Crystal; Case; Functional; Remark; Optical permittivity along a; Optical permittivity along b; Optical permittivity along c
perovskite NdScO3; stress-free, space group Pnma, pseudocubic axes a ≤ b ≤ c; r2SCAN+rVV10; "not checked against measurements; from finite fields, so perhaps 2-3% low"; 4.40; 4.61; 4.61
perovskite SrSnO3; (001) film at +1% biaxial strain, space group Pnma, pseudocubic axes a ≤ b; PBEsol on r2SCAN+rVV10 geometries; this method missed its lab check; 4.51; 4.51; 4.46
perovskite-type SrTiO3 in which aluminum replaces 1 of the titanium atoms and fluorine replaces 1 of the oxygen atoms in 4 formula units; lowest-energy configuration found, zero stress, space group P4, pseudocubic axes with a ≤ b ≤ c; DFT-LDA; the same calculation in PBEsol on the r2SCAN+rVV10 structure missed its lab check; 5.35; 5.35; 5.13
rutile-type TiO2 with 2 substitutional Al on the Ti sublattice and 1 vacancy on the O sublattice per 8-formula-unit cell; (110) film with in-plane lattice fixed to RuO2, most favorable arrangement found, space group Cm, No. 8, a ≤ b in the ideal rutile frame; PBEsol on r2SCAN+rVV10 geometries; this method missed its lab check; 5.69; 5.69; 6.34
Zr-substituted Ruddlesden-Popper Sr2TiO4 (2 Zr on Ti sites per 4 f.u.); lowest arrangement found, stress-free, space group P21/c, the ideal Ruddlesden-Popper cell's axes a ≤ b; GGA-PBEsol; the same calculation in PBEsol on the r2SCAN+rVV10 structure missed its lab check; 4.61; 4.61; 4.52
RP-structured Sr5Ti4O13; (001) film at -3% biaxial strain, space group Ccce, the ideal Ruddlesden-Popper cell's axes a ≤ b; PBEsol on r2SCAN+rVV10 geometries; this method missed its lab check; 5.95; 5.95; 5.57
rutile-type TiO2 with 2 substitutional Lu on the Ti sublattice and 1 vacancy on the O sublattice per 8-formula-unit cell; stress-free orthorhombic cell (Imm2), most stable ordering examined, axes of the rutile prototype with a ≤ b; GGA-PBEsol; the same calculation in PBEsol on the r2SCAN+rVV10 structure missed its lab check; 5.42; 5.42; 5.99
perovskite SrHfO3:N,F (1 N_O + 1 F_O per 8 f.u.); lowest-energy configuration found, zero stress, space group P1, pseudocubic axes with a ≤ b ≤ c; DFT-LDA; the same calculation in PBEsol on the r2SCAN+rVV10 structure missed its lab check; 4.44; 4.48; 4.52
rutile TiO2 with 1 La for Ti and 1 interstitial Li in 8 formula units; lowest arrangement found, stress-free, space group P1, the ideal rutile cell's axes a ≤ b; PBEsol on r2SCAN+rVV10 geometries; "this method missed its lab check; the rutile cell is partly reconstructed"; 5.27; 5.39; 6.44
TiO2 with a rutile-type crystal structure; (111)-oriented film at 50% of the full misfit strain on IrO2, C2/m symmetry, axes of the ideal rutile cell, a ≤ b; PBEsol on r2SCAN+rVV10 geometries; "this method missed its lab check; its symmetry isn't settled"; 7.33; 7.33; 8.72
perovskite-type SrTiO3 in which zinc replaces 1 of the titanium atoms and lanthanum replaces 2 of the strontium atoms in 8 formula units; lowest-energy configuration found, zero stress, space group P1, pseudocubic axes with a ≤ b ≤ c; GGA-PBEsol; the same calculation in PBEsol on the r2SCAN+rVV10 structure missed its lab check; 5.87; 5.93; 5.87
perovskite-type SrTiO3 in which hafnium replaces 1 of the titanium atoms in 4 formula units; P1 phase in a (110) film epitaxially constrained to the SrRuO3 lattice, referred to pseudocubic axes a ≤ b; GGA-PBEsol; "the same calculation in PBEsol on the r2SCAN+rVV10 structure missed its lab check; for one orientation of the dopants"; 5.57; 5.60; 5.59